Computed values

Crystal  Case  Functional  Remark  ⁶⁷Zn NQCC (C_Q) [MHz]
a-In-Zn-O (cation ratio In:Zn = 1:2)  Zn atom (bonded to 3 O and 1 H; to 4 O without the defect; 1.83 Å from the defect) at an O vacancy holding one H (charge +1; as H on metal; the missing O was bonded to 4 Zn; nearest metals Zn at 1.9 Å, Zn at 1.9 Å, Zn at 2.0 Å, Zn at 2.5 Å and Zn at 3.5 Å)  LAK on r2SCAN geometries  such values missed their lab check; a learned potential made the glass  -24.6
amorphous Ga-Zn oxide (Ga:Zn = 1:5)  Zn atom (bonded to 5 O; to 4 O without the defect; 2.73 Å from the defect) at interstitial H (charge -1; as a hydroxyl; nearest metals Zn at 2.4 Å, Zn at 2.6 Å, Zn at 2.7 Å, Zn at 2.7 Å and Zn at 2.7 Å)  HSE06 on r2SCAN geometries  such values missed their lab check; a learned potential made the glass; metals trap two of the electrons, and in HSE06 such forms are almost never as stable as charge +1; includes a lasting rearrangement of the glass  -11.5